Computed values

DFT (LDA) predicts that the AgNi3SbSn2 (010) surface (Cm) (10.3 Å slab) has a near-Fermi-level density of states (DOS, window half-width ≈ 0.2 eV) of 0.655 states/eV per atom.
r2SCAN+rVV10 predicts that lead substituting for manganese in β-MnNi (1 out of 16) has a near-Fermi-level density of states (DOS, window half-width ≈ 0.4 eV) of 0.518 states/eV per atom, a spin polarization P close to the Fermi level of -41.82 %, a net spin magnetization integrated over the cell of 72.06 μ_B and a largest local magnetic moment (spin contribution) of 3.890 μ_B.
DFT-r2SCAN gives niobium substituting for zirconium in K2O6TaZr (Fm-3m) (1 out of 4) a near-Fermi-level density of states (DOS, window half-width ≈ 0.4 eV) of 0.411 states/eV per atom.
DFT-HSE06 gives a neutral lithium interstitial defect in FeLa2O6Sc (P-1) (30-atom simulation cell, with respect to the elemental phases) (remark: not the ground state; doubtful: it includes the strain energy of another functional's geometry) a formation energy E_f of 2.18 eV.
DFT-r2SCAN gives a neutral barium-site vacancy (site 1 of 2) in Ba3CaF8 (I4/mmm) (24-atom simulation cell, with respect to the elemental phases) a formation energy E_f of 14.56 eV.
DFT-PBEsol gives the Au2Co3Ta2 (0001) surface (R-3m) (19.9 Å slab) (remark: doubtful: the cells may be in different spin or electronic states, so their differences needn't come from the stated change) a vacuum work function of 5.12 eV.
DFT-r2SCAN gives InGeO3 (P-31m) a ΔE_f of -1.70 eV per atom.
HISS+SOC gives a sheet of Bi2In3SbTe9 (Cm) (1 layer) a theoretical bandgap energy of 0.64 eV.
DFT-PBEsol gives the Co2In4Sc5 (100) surface (Pbam) (3.7 Å slab) a magnetic moment of 0.11 μB/atom.
DFT-PBEsol gives Au substituting for W in SrWO4 (C2/c) (1 in 4) a net spin magnetization integrated over the cell of 3 μ_B and a largest local magnetic moment (spin contribution) of 0.587 μ_B.
WC gives the (11-20) surface of HfZrB4 (P6/mmm) (9.4 Å film) a near-Fermi-level density of states (DOS, window half-width ≈ 0.2 eV) of 0.452 states/eV per atom.
r2SCAN+rVV10 predicts that Mn substituting for In (site 1 of 2) in ε-InSe (P-6m2) (1 in 16) has a net spin magnetization integrated over the cell of 4 μ_B and a largest local magnetic moment (spin contribution) of 4.210 μ_B.